{"compound": "rhombohedral Nb2LiNaO6", "space_group": "R3", "method": "WC", "theoretical band gap [eV]": 3.15}
{"compound": "trigonal SnZrS4", "space_group": "P-3m1", "system": "cell parameters taken from TiSnS4", "method": "PBE+D3(BJ)", "theoretical band gap [eV]": 0.52}
{"compound": "RbAgO", "space_group": "I4/mmm", "system": "-1.5% biaxial strain in the (001) plane, other dimensions held", "method": "HSE06@PBE", "theoretical band gap [eV]": 3.03}
{"compound": "BiSbSeTe2", "system": "ultrathin sheet, ε_biax = +1.5% in plane", "method": "DFT-PBEsol", "theoretical band gap [eV]": 0.65}
{"compound": "cubic ordered Sn0.5Si0.5O2", "space_group": "F-43m", "method": "B3LYP", "theoretical band gap [eV]": 4.80}
{"compound": "trigonal ordered Mg0.5Zn0.5O", "space_group": "P3m1", "method": "HSE06@PBE", "theoretical band gap [eV]": 3.58, "experimental value": "Mg0.5Zn0.5O (alloy): band gap 4.5 eV (film, metastable solid solution)"}
{"compound": "K2NiF4-type RuBa2O4", "system": "-1% axial strain in the [100] direction", "method": "DFT-PBEsol", "theoretical band gap [eV]": 0.00}
{"compound": "Ag7CuNi4Sn4", "space_group": "Pm", "system": "+1% biaxial strain in the (010) plane", "method": "DFT-PBE", "theoretical band gap [eV]": 0.00}